Simulation summary

Crystal	Space group	System	Functional	Ru isomer shift δ (vs. Ru metal) [mm/s]	eQV_zz(Ru) [mm/s]	Electric field gradient V_zz at Ru [×10²¹ V/m²]	Asymmetry parameter η of the Ru EFG tensor
B4 Ru1 Sc1	#65	recoil-free γ-ray resonance absorption by ruthenium-99	DFT-r2SCAN	-0.20	0.20	2.62	0.26